Calculated properties

According to DFT (PBEsol), the (11$\bar{2}$0) surface plane of ordered LaPtSb$_{0.5}$P$_{0.5}$ (space group #156) (slab thickness = 8.8 Å) has an E$_{surf}$ of 1.1 J/m^2.